* intermetallic Lu₁₃Ni₆ (space group #204): r2SCAN meta-GGA net moment 0.10 μB/atom
* CaCd2 (space group P6/mmm): r2SCAN meta-GGA net moment 0.00 μB/atom
* Mn4Rh (space group Cmmm): r2SCAN meta-GGA (remark: the magnetic order is undecided) net moment 0.00 μB/atom
* elpasolite BiNaCs₂F₆ (space group #225): r2SCAN meta-GGA net moment 0.00 μB/atom
* La₂Cu₂I (lanthanum copper iodide) (space group #194): DFT (PBE) net moment 0.00 μB/atom
* MgIn2S4 (space group Imma): DFT (PBE) net moment 0.00 μB/atom
* MgCrAs (magnesium chromium arsenide) (space group #129): r2SCAN meta-GGA net moment 0.00 μB/atom
* Fe3Cr7O16 (space group P1): r2SCAN+U net moment 0.15 μB/atom
* antiperovskite Pd₃YB: r2SCAN meta-GGA net moment 0.00 μB/atom
* CaFeO3 (space group Im-3): r2SCAN meta-GGA (remark: the magnetic order is undecided) net moment 0.76 μB/atom
* barium ditelluride (space group #140): r2SCAN+rVV10 net moment 0.00 μB/atom
* RbCoFe₃O₇ (rubidium cobalt iron oxide) (space group #143): r2SCAN+U net moment 0.00 μB/atom
* Ga₂Co₂Se₂S₃ (space group #5): r2SCAN meta-GGA net moment 0.00 μB/atom
* CsCl-type TlLa (space group #221): r2SCAN meta-GGA net moment 0.00 μB/atom
* Ca₂LaRuO₆ (calcium lanthanum ruthenium oxide) (space group #36): r2SCAN meta-GGA (remark: the magnetic order is undecided) net moment 0.10 μB/atom
* Chevrel-phase Mo₆AgSe₈: r2SCAN meta-GGA net moment 0.00 μB/atom